{"compound": "skippenite (Bi2TeSe2)", "space_group": "#166", "system": "substitutional Zr on the Bi site", "method": "a hydrogen-like model (on r2SCAN+rVV10's band mass)", "remark": "a hydrogen-like estimate", "defect's deepest level by HSE06, from the nearer band edge [eV]": 0.00, "Zr's donor level below the conduction-band bottom, by HSE06 [eV]": 0.00}
{"compound": "orthorhombic Hg2MoO3(SeO3)", "space_group": "#57", "system": "H at an interstitial site", "method": "the study of a defect in HSE06 (with r2SCAN's lattice and size correction)", "defect's deepest level by HSE06, from the nearer band edge [eV]": 1.43, "interstitial hydrogen's donor level below the conduction-band bottom, by HSE06 [eV]": 1.43, "formation energy of interstitial H⁺ at the valence-band top, from H2 gas, by HSE06 [eV]": -1.35}
{"compound": "monoclinic BiInTe3", "space_group": "#11", "system": "Cu at an interstitial site", "method": "the study of a defect in HSE06 (in r2SCAN+rVV10's lattice)", "defect's deepest level by HSE06, from the nearer band edge [eV]": 0.03}
{"compound": "orthorhombic Sm3NS3", "space_group": "#62", "system": "Fe at an interstitial site", "method": "the study of a defect in HSE06 (with r2SCAN's lattice and size correction)", "remark": "4f levels left out", "defect's deepest level by HSE06, from the nearer band edge [eV]": 0.76}